With PBE0-D3(BJ)//ωB97X-D3(BJ), we obtain for the gas-phase dissociative electron attachment e⁻ + PO2Br → POBr + O⁻ (remark: not checked against measurements) a thermochemical threshold E_th(0 K) of 3.48 eV.
With r2SCAN-D4//ωB97X-D3(BJ), we obtain for the gas-phase dissociative ionization e⁻ + GaCl(NMe3) → GaCl⁺ + NMe3 + 2 e⁻ (remark: not checked against measurements) a thermochemical threshold E_th(0 K) of 10.44 eV.
Calculations on the gas-phase dissociative electron attachment e⁻ + V(OMe)4 → V(OMe)3⁻ + OCH3 with PBE0-D3(BJ)//ωB97X-D3(BJ) (remark: not checked against measurements) yield a thermochemical threshold E_th(0 K) of 2.60 eV.
Calculations on the loss of Br⁻ from SiH3Br on gas-phase electron attachment to leave neutral SiH3 with CCSD(T)//ωB97X-D3(BJ) (remark: not checked against measurements) yield a thermochemical threshold E_th(0 K) of 0.61 eV.
With B2GP-PLYP-D3(BJ)//ωB97X-D3(BJ), we obtain for the gas-phase dissociative ionization e⁻ + WOCl4(NCMe) → WOCl4 + MeCN⁺ + 2 e⁻ (NCMe: acetonitrile) (remark: not checked against measurements) a thermochemical threshold E_th(0 K) of 12.85 eV.
With PBE0-D3(BJ)//ωB97X-D3(BJ), we obtain for the gas-phase dissociative electron attachment e⁻ + NbO(OMe)2 → NbO(OMe)⁻ + OCH3 (remark: not checked against measurements; a ground state's spin is unsure) a thermochemical threshold E_th(0 K) of 3.61 eV.
With B2GP-PLYP-D3(BJ)//ωB97X-D3(BJ), we obtain for the gas-phase dissociative electron attachment e⁻ + ClF4 → ClF3⁻ + F (remark: not checked against measurements) a thermochemical threshold E_th(0 K) of -3.04 eV.
With PBE0-D3(BJ)//ωB97X-D3(BJ), we obtain for the reaction SiH2(OH2)(g) + e⁻ → SiH2⁻(g) + H2O⁺(g) + e⁻ (remark: not checked against measurements) a thermochemical threshold E_th(0 K) of 11.81 eV.
Calculations on the gas-phase dissociative electron attachment e⁻ + HfCp(OMe) → HfCp⁻ + OCH3 with PBE0-D3(BJ)//ωB97X-D3(BJ) (remark: not checked against measurements) yield a thermochemical threshold E_th(0 K) of 4.61 eV.
With B2GP-PLYP-D3(BJ)//ωB97X-D3(BJ), we obtain for dissociative electron attachment to gas-phase CH2ClCH2Cl giving CH2ClCHCl⁻ (a weakly bound complex of fragments) + H (parent molecule: 1,2-dichloroethane) (remark: not checked against measurements) a thermochemical threshold E_th(0 K) of 0.95 eV.
With PBE0-D3(BJ)//ωB97X-D3(BJ), we obtain for dissociative ionization of gas-phase InCl(NH2)2 by electron impact to give In(NH2)2⁺ + Cl + 2e⁻ (remark: not checked against measurements) a thermochemical threshold E_th(0 K) of 10.64 eV.
With PBE0-D3(BJ)//ωB97X-D3(BJ), we obtain for the gas-phase ion-pair formation e⁻ + PHMe2 → PMe2⁺ + H⁻ + e⁻ (remark: not checked against measurements) a thermochemical threshold E_th(0 K) of 10.62 eV.
Calculations on the gas-phase dissociative electron attachment e⁻ + B(SH)2 → B(SH) + SH⁻ with CCSD(T)//ωB97X-D3(BJ) (remark: not checked against measurements) yield a thermochemical threshold E_th(0 K) of 1.03 eV.
Calculations on dissociative ionization of gas-phase RuI2(CO) by electron impact to give RuI(CO)⁺ + I + 2e⁻ with CCSD(T)//ωB97X-D3(BJ) (remark: not checked against measurements; includes a large, rough spin-orbit shift) yield a thermochemical threshold E_th(0 K) of 10.49 eV.
With CCSD(T)//ωB97X-D3(BJ), we obtain for the gas-phase dissociative ionization e⁻ + CF3C≡CH → CF2CCH + F⁺ + 2 e⁻ (parent molecule: 3,3,3-trifluoropropyne) a thermochemical threshold E_th(0 K) of 22.37 eV.
Calculations on the gas-phase ion-pair dissociation e⁻ + SiHFBrI → SiFBrI⁺ + H⁻ + e⁻ with PBE0-D3(BJ)//ωB97X-D3(BJ) (remark: not checked against measurements) yield a thermochemical threshold E_th(0 K) of 10.82 eV.